First-principles data

With r²SCAN+rVV10, we obtain for the reaction La-O + H2 → La-H + H-O of one molecule with one La-O bond in LaAlO3 with an amorphous structure (site: 2.64 Å La–O bond (typical), attacked La CN 7 (O), leaving O with 2 Al and 1 La neighbours at 92° and 113° to the bond, end point of the reaction) (remark: a learned potential made the glass; other bonds change too; the attacked bond doesn't fully break) a leaving-group distance d(La–O_lg) at the attacked La of 3.02 Å, a La–H attack distance (target atom to the attacking atom of the molecule) of 2.41 Å, a H···H distance (attacking atom of the molecule to transferred atom) of 3.90 Å and a leaving O–transferred H separation of 0.98 Å.
Calculations on the reaction La-O + NH3 → La-NH2 + H-O of one molecule with one La-O bond in La2Si2O7 with an amorphous structure (at one 2.16 Å bond picked for a low transition state and for a low product, with the attacked La bonded to 6 O, and the leaving O to 3 La at angles of 127° and 138° to the bond, with the molecule beside it, before it reacts) with r²SCAN+rVV10 (remark: a learned potential made the glass) yield a leaving-group distance d(La–O_lg) at the attacked La of 2.18 Å, a separation between the La under attack and the incoming molecule's N of 2.67 Å, a separation of the migrating hydrogen from the molecule-derived nitrogen of 1.03 Å and a leaving O–transferred H separation of 2.97 Å.